First-principles data

Compound & Symmetry & System & Functional & Result & measured \\
\hline
α-SnS & - & start: HSE06 & G0W0 from HSE06 with spin-orbit coupling & calculated band gap 1.41 eV & band gap = 1.1 eV (herzenbergite, indirect) \\
Zr3AsTe3 & P21/m, No. 11 & element: H & r2SCAN+rVV10 & calculated band gap once filled with H 0.00 eV & - \\